DFT results

Formula & Symmetry & System & Functional & Remark & Net magnetic moment [μB/atom] \\
\hline
GdGa3O6 & C2/m & - & r2SCAN meta-GGA & - & 0.70 \\
(100)-oriented Cr2AlB2 MAB phase surface & - & 5.8 Å thick film & r2SCAN+rVV10 & - & 0.40 \\
(001)-oriented Ba2VS4 surface & I4/mmm & 15.6 Å thick film & HSE06 hybrid DFT & - & 0.14 \\
tolbachite (copper(II) chloride) & - & isolated sheet, 2 layers thick & r2SCAN+D3(BJ) & doubtful & 0.33 \\
(100)-oriented trirutile Cr2WO6 surface & - & 9.1 Å thick film & DFT (PBEsol) & not the ground state & 0.67 \\
LiFeSn2O6 & R3 & - & DFT (PBEsol) & - & 0.50 \\
Mn5Ge & - & (100) slab, around 7 angstroms thick, outermost manganese swapped out for copper & DFT (PBEsol) & doubtful: the cells may be in different spin or electronic states, so their differences needn't come from the stated change & 0.53 \\
RhPdAs & - & (100) slab, around 8 Å in thickness, indices relative to the ordered structure's axes, outermost Rh exchanged for Co & HSE06 hybrid DFT & - & 0.35 \\
Mn2FeGe3 & Cmmm & - & r2SCAN meta-GGA & - & 1.03 \\
LaFeIrSi2 & I-4m2 & (100) surface, 10.2 Å film & DFT (PBEsol) & - & 0.17 \\
(110)-oriented CrRu5Al4 surface & P4/mmm & 8.4 Å thick film & r2SCAN+rVV10 & - & 0.22 \\
(110)-oriented MgTb surface & Pm-3m & 8.0 Å thick film & DFT (PBEsol) & - & 3.11 \\
NbFeNi2 & I4/mmm & - & r2SCAN meta-GGA & - & 0.53 \\
gadolinium aluminate perovskite & Pnma & - & HSE06 hybrid DFT & - & 1.40 \\
Co5Ir7 & Cmmm & - & HSE06 hybrid DFT & doubtful: the cell isn't fully relaxed & 0.91 \\
FePt2Ni2 & R3m & - & r2SCAN+rVV10 & - & 1.04 \\
ZrNbMn2 & P4/mmm & - & PBEsol+SOC & - & 0.10 \\
Mn3Co & P63/mmc & (0001) surface, 5.8 Å film & DFT (PBEsol) & doubtful & 0.34 \\
Mn4Ir2Co4CuAuAl4 & I-42m & - & DFT (PBEsol) & - & 1.07 \\
Fe2Ir3Zn & P4/mmm & - & DFT-LDA & - & 0.58 \\
(100)-oriented VFePt2 surface & Pmmn & 8.6 Å thick film & r2SCAN meta-GGA & doubtful & 0.40 \\
(11-20)-oriented Fe3Co5 surface & P3m1 & 3.7 Å thick film & HSE06 hybrid DFT & - & 2.38 \\
Y6MnSn2 & - & (10-10) slab, ~14 Å thick, indexed on the ordered crystal's axes & HSE12 & - & 0.00 \\
Nb2VSe4 & C2/m & - & DFT-LDA & not the ground state & 0.31 \\